First-principles data

Within DFT (PBEsol), KZrF5 in Immm, no. 71 (-1% biaxial strain in the (001) plane) is found to have a theoretical energy gap of 6.14 eV.
CaZr2Ir2 in I4/mmm, no. 139 (+1.5% biaxial strain in the (001) plane) was studied in HSE06 hybrid DFT, where its V/N equals 22.6 A^3/atom.